Calculated properties

the reaction Al(CH3)2(Cp)* → Al(CH3)(Cp)* + CH3* on Al/Ni-terminated NiAl(110) was studied in harmonic transition-state theory on optB88-vdW//rev-vdW-DF2 (remark: the same calculation in rev-vdW-DF2 missed its lab check on barriers; an adsorbate's ring lies on the surface, and has nearly left its metal), where its log10(k$_f$/s⁻¹) at 200 °C equals 11.3, its log10(k$_f$/s⁻¹) at 300 °C equals 11.7 and its log10(k$_f$/s⁻¹) at 400 °C equals 12.0.

gaseous SnCl(NH2)3 (name: triamidochlorotin) was studied in binary-encounter-Bethe (BEB) theory on Hartree-Fock orbitals with an ωB97M-V threshold (remark: not checked against measurements), where its Maxwellian electron-impact ionization rate coefficient at T$_e$ = 2 eV equals 3.8e-16 m³/s and its Maxwellian electron-impact ionization rate coefficient at T$_e$ = 5 eV equals 2e-14 m³/s.

the abstraction reaction Ni(dmap)2 + CH$_3$ -> Ni(CH$_3$N(CH$_3$)CH$_2$CH(CH$_2$)O)(dmap) + CH$_4$ (gas phase) (dmap: 1-dimethylamino-2-propoxide) was studied in PBE0-D3(BJ)//ωB97X-D3(BJ) (remark: the same calculation in ωB97M-V missed its lab check on activation energies), where its enthalpy of activation at 298 K (doublet pathway, from separated reactants) equals 38.9 kJ/mol.

Within rev-vdW-DF2//r2SCAN+rVV10, the etch step (*Ge)GeH2F + HF(g) → *GeH + GeH2F2(g) (HF breaking the last Ge-Ge back bond) on H-Ge(111) surface with each top Ge atom singly terminated (1.25 nm² slab model) (remark: not checked against measurements) is found to have a pre-reaction adsorption energy (negative = favorable) of -0.39 eV, a reaction energy from separated reactants to separated products of 0.00 eV, a final-state energy relative to the separated reactants (products still adsorbed) of -0.12 eV and a desorption energy E$_{des}$ of the volatile product of 0.12 eV.

Within rev-vdW-DF2, the band of the O-H stretch of weakly hydrogen-bonded OH bonded to Si (3 modes per cell) at the reacting site after the step O-SiMe3* + WF6 → O-WF5* + SiMe3F (earlier: SiMe3(NMe2) binds at O-H and loses NMe2 as HNMe2) on α-cristobalite SiO$_2$(101) surface with 4.9 single silanol groups per nm² (A$_{cell}$ = 1.6 nm²) (remark: such values missed their lab check in r2SCAN+rVV10; the product may have lower forms) is found to have an intensity-weighted centroid of the harmonic frequencies of 3619 cm^-1.

thermal ALD of Ru on Ru(10-15) from Ru(tmm)(CO)3, then NH3 (doses: 10 Pa for 2 s then 100 Pa for 10 s, with 5 s purges, tmm: trimethylenemethane) was studied in a mean-field microkinetic model on rev-vdW-DF2 (worse than guessing on published processes) (remark: this model missed its lab check; every site acts as a step edge in the model; the precursor already loosens a ligand as it lands; the model has no sink for the precursor's carbon, so any that stays limits growth; no growth of Ru, with solid C favoured; that may be false, as this functional puts deposition too far uphill), where its net Ru loading per cycle at T = 400 °C equals 0.0052 atoms/nm².

Within LAK on r2SCAN geometries, an O atom (bonded to 1 In and 3 Zn; 2.70 Å from the defect) at an O vacancy (charge 0; the missing O was bonded to 1 Ga and 3 Zn; nearest metals Zn at 1.5 Å, Ga at 2.2 Å, Zn at 2.4 Å, Zn at 2.6 Å and Ga at 3.1 Å) in amorphous oxide with a metal composition of In:Ga:Zn = 1:3:6 (remark: such values missed their lab check; a learned potential made the glass; it may ionize in a larger cell) is found to have a ¹⁷O QCC (C_Q) of -4.25 MHz.

Within BEEF-vdW on rev-vdW-DF2 geometries, an ordered monolayer of the alcohol C10H5F17O (R-OH → RO* + ½ H2, R = 1H,1H,2H,2H-perfluorodecyl) on bare Ir(111) (2.62 molecules per nm², 1 per cell) (remark: not checked against measurements; a thicker slab probably binds a little more strongly) is found to have a ΔE$_{rxn}$ per molecule (vs uncoated surface + gas, negative if favourable) of -0.37 eV.

anatase TiO2 (I41/amd) with Cl on 0.781% of the O sites (4.6×10²⁰ cm⁻³) (periodic array of neutral dopants, at the undoped r2SCAN lattice, site symmetry m) was studied in DFT (r2SCAN) (remark: not checked against measurements; another form is close in energy, and other methods may prefer it), where its Δ$_{SOC}$(E$_F$ − E$_C$) for the undoped host with rigid bands at the same electron concentration n equals 0.000 eV.

Within DFT (PBEsol), the open step along [11-2] on the (111) surface of CoSi2 (fluorite structure, unreconstructed, terrace ending in a whole Si-Co-Si layer, one layer high, from the vicinal (597) surface with terraces 13.2 Å wide, second lowest-energy edge termination in PBEsol at midway chemical potentials, whose least coordinated atom is Si with 5 neighbours, stoichiometric, for the Co atom with 5 neighbours within 2.76 Å) is found to have an atomic shift from the bulk-truncated position perpendicular to the vicinal plane (positive toward the vacuum) of -0.05 Å, a mean signed deviation of bond lengths from their bulk values of -1.7 % and an ε$_d$ − E$_F$ (occupied states only) of -1.84 eV.

Within HSE06 on r2SCAN geometries, an In atom (neighbours O at 2.14, 2.15, 2.21, 2.26, 2.27 and 2.31 Å; nearest metal Ga at 3.21 Å; 4.72 Å from the defect) at an O vacancy holding one H (charge 0; as H on metal; the missing O was bonded to 3 In; nearest metals In at 2.0 Å, In at 2.1 Å, In at 2.1 Å, Ga at 3.5 Å and In at 3.8 Å) in amorphous oxide with a metal composition of In:Ga:Zn = 3:1:1 (remark: a learned potential made the glass; it may ionize in a larger cell; this form is never the stable one in HSE06) is found to have a site-projected s spin magnetisation (PAW sphere) of 0.004 electrons, an atomic p spin population (PAW sphere) of 0.002 electrons and an on-site d spin population (PAW sphere) of 0.001 electrons.

Within DFT (PBEsol), Pt migration by the interstitial mechanism in theta-Al2O3 (C2/m) (path: the lowest for long-range travel along one line, charge +2) (remark: a rival form or path lies close; not checked against measurements) is found to have a migration volume (positive if pressure raises the barrier) of -2.2 Å3, a slope of migration energy vs. tensile biaxial strain in the (001) plane of 106 meV/% and a strain coefficient of the migration energy under uniaxial tension along [100] of -118 meV/%.

the exchange reaction SiHCl$_3$(g) + SnCl$_4$(g) → SiCl$_4$(g) + SnHCl$_3$(g) was studied in transition-state theory with Eckart tunneling on PBE0-D3(BJ)//ωB97X-D3(BJ) (remark: not checked against measurements), where its log10 k$_{HPL}$ at 100 °C (k in cm³/molecule/s) equals -33.8, its log10 k$_{HPL}$ at 200 °C (k in cm³/molecule/s) equals -29.8, its log10 k$_{HPL}$ at 300 °C (k in cm³/molecule/s) equals -27.3 and its log10 k$_{HPL}$ at 400 °C (k in cm³/molecule/s) equals -25.4.

cobalt (Co) (Fm-3m) (under [110] uniaxial tensile stress) was studied in DFT (PBEsol) (remark: past the first instability in PBEsol), where its minimum eigenvalue of the acoustic tensor at 6.2% tensile strain equals 30.5 GPa and its minimum eigenvalue of the acoustic tensor at 7.5% tensile strain equals 21.1 GPa.

Within PBEsol on r2SCAN+rVV10 geometries, CaTiO$_3$ in the perovskite structure with 6 Sr and 6 Hf substituting for Ca and Ti, respectively, per 8 f.u. (one quasirandom arrangement, vanishing stress tensor, sp. gr. P1, pseudocubic directions labeled so that a ≤ b ≤ c) (remark: not checked against measurements) is found to have an average BEC of Ca along a of 2.52 e, an average Z*$_{bb}$(Ca) of 2.51 e, a mean Z*$_{cc}$(Ca) of 2.51 e, an average BEC of Sr along a of 2.48 e, an average Z*$_{bb}$(Sr) of 2.50 e and a mean Z*$_{cc}$(Sr) of 2.58 e.

Within r2SCAN on r2SCAN+rVV10 geometries, a surface W atom (bonded to 10 W, and to 2 C of the adsorbate; 0.1 Å above the adsorbate-free surface's top heavy atom) beside intact adsorbed Ru(EtCp)2 on pristine tungsten (110) substrate (at a coverage of 0.88/nm²) (remark: partly dissociated, with a bond stretched by over 18%) is found to have a ground-state partial charge on W from Bader analysis of 0.31 e.